DFT results

compound & method & minimum adsorbate–surface C–Ru distance [Å] & max. C-C bond length (adsorbate) [Å] \\
\hline
cyclic adsorbate cyclo[C(CH$_{2}$CH$_{3}$)CH$_{2}$CH$_{2}$CH$_{2}$CH$_{2}$CH$_{2}$] on a Ru(0001) slab & rev-vdW-DF2 & 2.22 & 1.54 \\